| Crystal | Symmetry | Theory | Result |
|---|---|---|---|
| ScLaSi | P4/nmm | r²SCAN | imaginary dielectric function ε2 (interband only) at 0.5 eV 17; imaginary dielectric function ε2 (interband only) at 0.75 eV 19; imaginary dielectric function ε2 (interband only) at 1 eV 19; imaginary dielectric function ε2 (interband only) at 1.25 eV 14; imaginary dielectric function ε2 (interband only) at 1.5 eV 13; imaginary dielectric function ε2 (interband only) at 2 eV 18 |
| PdSc4C2 | Cmcm | r²SCAN | plasma frequency 2.46 eV; root-mean-square Fermi velocity 2.41 ×10⁵ m/s; resistivity–mean free path product (ρλ) 24.3 ×10⁻¹⁶ Ω m²; lowest Drude plasma frequency 1.64 eV; maximum plasma frequency 3.54 eV; figure of merit ρλ along the optimal transport axis 15.3 ×10⁻¹⁶ Ω m² |
| SnAg2BaS4 | I222 | r²SCAN | electron effective mass me* along the a direction 0.24 mₑ; electron mass parallel to the b-axis 0.35 mₑ; electron effective mass along [001] 0.50 mₑ |
| TlLi2NaI4 | I-42m | r2SCAN+rVV10 shifted to the HSE06 gap | n(0) 1.85; high-frequency dielectric constant ε∞ 3.41; index of refraction n for 589 nm light 1.91; zero-frequency electronic birefringence Δn(0) 0.031; birefringence Δn at 589 nm 0.035; Abbe number 18 |